Compound & Case & Method & Remark & Result \\
\hline
a-Al2O3 surface terminated by OH (7.2 nm⁻²), with Ru(dmbd)(CO)2 chemisorbed through loss of CO from Ru(dmbd)(CO)3 & H2 adsorbed, A = 1.11 nm², P = 10 Pa & transition-state theory on HSE06-D3(BJ)//r2SCAN+rVV10 & not checked against measurements; one patch of a glass that a learned potential made; the slab has a lower form & lg θ_eq for molecular adsorption at 250 °C, with no reactions considered -7.0 \\
a free-standing (110) film of 4 cation layers cut from rutile (P42/mnm) GeO2 & at +2% biaxial strain, bare & PBEsol on r2SCAN+rVV10 geometries & not checked against measurements & γ_surf (mean of both faces, relative to the equally strained crystal) 1.02 J m-2; energy relative to the bulk rutile (P42/mnm) phase without strain 321.2 meV per cation; energy of the equally strained crystal that it was cut from relative to the bulk rutile (P42/mnm) phase without strain 25.5 meV per cation; size of the vacuum-level shift from one face to the other 0.00 eV \\